| compound | space group | method | DOS near E_F (about ±0.4 eV) [states/eV per atom] |
|---|---|---|---|
| CaCuCl4 | I4/mcm | AM05 | 0.395 |